| crystal | symmetry | observed | method | result |
|---|---|---|---|---|
| LiMoF₄ | P2₁/c | - | r²SCAN+U shifted to the HSE06 gap | long-wavelength refractive index 1.60; ε_inf 2.55; refractive index at a wavelength of 589 nm 1.62; long-wavelength birefringence 0.043; optical anisotropy Δn (589 nm) 0.044; Abbe number 48 |
| AlAsO4 | Cmcm | AlAsO4 (trigonal, P3121): refractive index 1.596 (at 589.6 nm) | r²SCAN shifted to the HSE06 gap | long-wavelength refractive index 1.76; ε_inf 3.10; refractive index at a wavelength of 589 nm 1.78; long-wavelength birefringence 0.028; optical anisotropy Δn (589 nm) 0.026; Abbe number 60 |
| Cs₂Hg₂MnCl₄ | I4/mmm | - | r²SCAN+rVV10 shifted to the HSE06 gap | long-wavelength refractive index 2.05; ε_inf 4.22; refractive index at a wavelength of 589 nm 2.19; long-wavelength birefringence 0.252; optical anisotropy Δn (589 nm) 0.390; threshold energy for direct absorption of 1 per micrometer 2.75 eV |
| Bi2AuPuO8 | P-1 | - | r²SCAN shifted to the HSE06 gap | long-wavelength refractive index 2.46; ε_inf 6.06; refractive index at a wavelength of 589 nm 2.68; long-wavelength birefringence 0.471; optical anisotropy Δn (589 nm) 0.578; threshold energy for direct absorption of 1 per micrometer 2.42 eV |
| CsNbCl₆ | C2/c | - | r²SCAN+rVV10 shifted to the HSE06 gap | long-wavelength refractive index 2.01; ε_inf 4.06; refractive index at a wavelength of 589 nm 2.13; long-wavelength birefringence 0.018; optical anisotropy Δn (589 nm) 0.030; Abbe number 10 |
| SnRuIrO₆ | P4₂nm | - | r²SCAN shifted to the HSE06 gap | long-wavelength refractive index 3.11; ε_inf 9.69; refractive index at a wavelength of 589 nm 3.03; long-wavelength birefringence 0.136; optical anisotropy Δn (589 nm) 0.337; threshold energy for direct absorption of 1 per micrometer 1.67 eV |
| KMn4(PO4)3 | Pnma | - | r²SCAN+U shifted to the HSE06 gap | long-wavelength refractive index 1.65; ε_inf 2.71; refractive index at a wavelength of 589 nm 1.66; long-wavelength birefringence 0.010; optical anisotropy Δn (589 nm) 0.011; Abbe number 59 |
| CaFeO₂ | P-42₁m | - | r²SCAN+U shifted to the HSE06 gap | long-wavelength refractive index 2.08; ε_inf 4.34; refractive index at a wavelength of 589 nm 2.18; long-wavelength birefringence 0.078; optical anisotropy Δn (589 nm) 0.131; Abbe number 14 |
| AgCdGaF₆ | P-31c | - | r²SCAN shifted to the HSE06 gap | long-wavelength refractive index 1.52; ε_inf 2.32; refractive index at a wavelength of 589 nm 1.53; long-wavelength birefringence 0.022; optical anisotropy Δn (589 nm) 0.023; Abbe number 57 |
| C₆H₁₂O₂ | P-1 | - | r²SCAN+rVV10 shifted to the HSE06 gap | long-wavelength refractive index 1.54; ε_inf 2.36; refractive index at a wavelength of 589 nm 1.55; long-wavelength birefringence 0.080; optical anisotropy Δn (589 nm) 0.084; Abbe number 71 |
| NaHoP₄O₁₂ | P2₁/c | - | r²SCAN shifted to the HSE06 gap | long-wavelength refractive index 1.60; ε_inf 2.56; refractive index at a wavelength of 589 nm 1.61; long-wavelength birefringence 0.030; optical anisotropy Δn (589 nm) 0.031; Abbe number 81 |
| Y₆NiSi₂S₁₄ | P3 | - | r²SCAN shifted to the HSE06 gap | long-wavelength refractive index 2.49; ε_inf 6.21; refractive index at a wavelength of 589 nm 2.62; long-wavelength birefringence 0.011; optical anisotropy Δn (589 nm) 0.014; Abbe number 15 |
| K2AmP4O12 | I-4 | - | r²SCAN shifted to the HSE06 gap | long-wavelength refractive index 1.61; ε_inf 2.61; refractive index at a wavelength of 589 nm 1.65; long-wavelength birefringence 0.011; optical anisotropy Δn (589 nm) 0.017; threshold energy for direct absorption of 1 per micrometer 3.53 eV |
| Sr₄Al₆PoO₁₂ | I-43m | - | r²SCAN shifted to the HSE06 gap | long-wavelength refractive index 1.77; ε_inf 3.14; refractive index at a wavelength of 589 nm 1.83; Abbe number 15; threshold energy for direct absorption of 1 per micrometer 3.27 eV; theoretical onset–gap separation (E_onset − E_gap) 0.03 eV |
| CsMnScS₃ | Cmcm | - | r²SCAN+rVV10 shifted to the HSE06 gap | long-wavelength refractive index 2.28; ε_inf 5.22; refractive index at a wavelength of 589 nm 2.44; long-wavelength birefringence 0.225; optical anisotropy Δn (589 nm) 0.335; Abbe number 9.0 |
| CdS | R3m | CdS (P63mc): electronic permittivity 5.24, size of the birefringence 0.03 (single crystal); CdS (wurtzite, P63mc): refractive index 2.529 | r²SCAN+rVV10 shifted to the HSE06 gap | long-wavelength refractive index 2.29; ε_inf 5.22; refractive index at a wavelength of 589 nm 2.48; long-wavelength birefringence 0.006; optical anisotropy Δn (589 nm) 0.002; threshold energy for direct absorption of 1 per micrometer 2.24 eV |
| SrBi2F8 | C2/m | - | r²SCAN shifted to the HSE06 gap | long-wavelength refractive index 1.73; ε_inf 3.01; refractive index at a wavelength of 589 nm 1.76; long-wavelength birefringence 0.033; optical anisotropy Δn (589 nm) 0.032; Abbe number 44 |
| TlSr2RuO6 | C2/m | - | r²SCAN shifted to the HSE06 gap | long-wavelength refractive index 2.45; ε_inf 5.99; refractive index at a wavelength of 589 nm 2.72; long-wavelength birefringence 0.039; optical anisotropy Δn (589 nm) 0.080; threshold energy for direct absorption of 1 per micrometer 2.34 eV |
| C₂₆H₁₀F₂N₄Se₂ | P-1 | - | r²SCAN+rVV10 shifted to the HSE06 gap | long-wavelength refractive index 2.43; ε_inf 5.92; long-wavelength birefringence 1.000; optical anisotropy Δn (589 nm) 1.036; threshold energy for direct absorption of 1 per micrometer 0.88 eV; theoretical onset–gap separation (E_onset − E_gap) 0.07 eV |
| RbMg₂Cd₂Sb₃ | P-4m2 | - | r²SCAN+rVV10 shifted to the HSE06 gap | long-wavelength refractive index 3.26; ε_inf 10.6; refractive index at a wavelength of 589 nm 4.28; long-wavelength birefringence 0.089; optical anisotropy Δn (589 nm) 0.401; threshold energy for direct absorption of 1 per micrometer 1.52 eV |
| Cs₂NaCoO₄ | P2₁/m | - | r²SCAN+U shifted to the HSE06 gap | long-wavelength refractive index 1.91; ε_inf 3.64; refractive index at a wavelength of 589 nm 2.02; long-wavelength birefringence 0.061; optical anisotropy Δn (589 nm) 0.078; Abbe number 8.0 |
| RbZn₄As₂P | P4/mmm | - | r²SCAN shifted to the HSE06 gap | long-wavelength refractive index 3.09; ε_inf 9.55; refractive index at a wavelength of 589 nm 3.54; long-wavelength birefringence 0.128; optical anisotropy Δn (589 nm) 0.154; threshold energy for direct absorption of 1 per micrometer 1.86 eV |
| Cs₂RbCoF₆ | Immm | - | r²SCAN+U shifted to the HSE06 gap | long-wavelength refractive index 1.53; ε_inf 2.33; refractive index at a wavelength of 589 nm 1.54; Abbe number 50; threshold energy for direct absorption of 1 per micrometer 4.25 eV; theoretical onset–gap separation (E_onset − E_gap) 0.08 eV |
| V3O5F | P2/m | - | r²SCAN+U shifted to the HSE06 gap | long-wavelength refractive index 2.88; ε_inf 8.31; refractive index at a wavelength of 589 nm 2.64; long-wavelength birefringence 0.617; optical anisotropy Δn (589 nm) 0.569; threshold energy for direct absorption of 1 per micrometer 1.59 eV |
| LiCoN | Pnma | - | r²SCAN shifted to the HSE06 gap | long-wavelength refractive index 4.42; ε_inf 19.5; refractive index at a wavelength of 589 nm 3.60; long-wavelength birefringence 2.381; optical anisotropy Δn (589 nm) 1.494; threshold energy for direct absorption of 1 per micrometer 1.23 eV |
| SrMg₃₀ZnO₃₂ | P4/mmm | - | r²SCAN shifted to the HSE06 gap | long-wavelength refractive index 1.70; ε_inf 2.89; refractive index at a wavelength of 589 nm 1.72; long-wavelength birefringence 0.001; optical anisotropy Δn (589 nm) 0.001; Abbe number 65 |
| C4H21NO6 | P21/m | - | r²SCAN+rVV10 shifted to the HSE06 gap | long-wavelength refractive index 1.50; ε_inf 2.24; refractive index at a wavelength of 589 nm 1.51; long-wavelength birefringence 0.007; optical anisotropy Δn (589 nm) 0.008; Abbe number 76 |
| Ba₂BiV₂O₇(PO₄) | P2₁/c | - | r²SCAN shifted to the HSE06 gap | long-wavelength refractive index 1.98; ε_inf 3.91; refractive index at a wavelength of 589 nm 2.03; long-wavelength birefringence 0.092; optical anisotropy Δn (589 nm) 0.106; Abbe number 28 |
| B-V2O5 | C2/c | V2O5 (Pmmn): refractive index 2.42, electronic permittivity 4 | r²SCAN shifted to the HSE06 gap | long-wavelength refractive index 2.72; ε_inf 7.41; refractive index at a wavelength of 589 nm 2.97; long-wavelength birefringence 0.458; optical anisotropy Δn (589 nm) 0.671; Abbe number 7.9 |
| Cu₂FeGaO₄ | P-3m1 | - | r²SCAN+U shifted to the HSE06 gap | long-wavelength refractive index 2.41; ε_inf 5.82; refractive index at a wavelength of 589 nm 3.02; long-wavelength birefringence 0.182; optical anisotropy Δn (589 nm) 0.524; threshold energy for direct absorption of 1 per micrometer 1.94 eV |
| Ba₃CrZr₂O₉ | C2/m | - | r²SCAN+U shifted to the HSE06 gap | long-wavelength refractive index 2.14; ε_inf 4.60; refractive index at a wavelength of 589 nm 2.23; long-wavelength birefringence 0.091; optical anisotropy Δn (589 nm) 0.144; threshold energy for direct absorption of 1 per micrometer 2.77 eV |
| ordered Rb₀.₅Li₀.₅HgCl₃ | R-3 | - | r²SCAN+rVV10 shifted to the HSE06 gap | long-wavelength refractive index 1.77; ε_inf 3.12; refractive index at a wavelength of 589 nm 1.81; long-wavelength birefringence 0.041; optical anisotropy Δn (589 nm) 0.048; Abbe number 26 |